{"formula": "orthorhombic Na2AuBi", "sg": "Cmcm", "case": "Se_Bi center, 1 in 8", "xc": "r2SCAN", "lattice parameter along the a axis [Å]": 9.320, "length of lattice vector b [Å]": 7.587, "lattice parameter c [Å]": 5.909, "mean dopant–neighbour distance over the 2 closest atoms [Å]": 2.657, "change in cell volume per atom [%]": -1.982}
{"formula": "monoclinic SrTaF7", "sg": "P21/m", "case": "(010) slab, 3.6 Å film", "xc": "r2SCAN+rVV10+SOC", "calculated minimum direct band gap [eV]": 6.568}
{"formula": "triclinic In5Al2P7", "sg": "P1", "case": "Zn_In center (site 2 of 5), 1 in 10", "xc": "WC", "remark": "doubtful: it includes the strain energy of another functional's geometry", "substitutional energy [eV]": 0.60}
{"formula": "AuSb2F12", "sg": "P-1", "case": "neutral F vacancy (site 2 of 6), 30-atom cell", "xc": "r2SCAN+D3(BJ)", "remark": "doubtful: a label or description may not fit the structure that was computed", "average outward displacement of the defect's nearest neighbors [Å]": 0.248}